First-principles data

MnCuY2O5 (space group Pmn21), start: r²SCAN by DFT (r2SCAN) → Eg (r2SCAN starting point of G0W0) 0.92 eV